formula	symmetry	method	result
monoclinic ordered CaI₁.₅Cl₀.₅	C2/m, no. 12	r²SCAN shifted to the HSE06 gap + SOC	589 nm index of refraction with vibration direction approximately normal to (100) 1.89; principal refractive index at 589 nm (axis inclined 6° to c) 1.91; refractive index nb at 589 nm 1.91
monoclinic Ce₄C₂IBr₄	C2/m, no. 12	HSE06	computed band gap 0.00 eV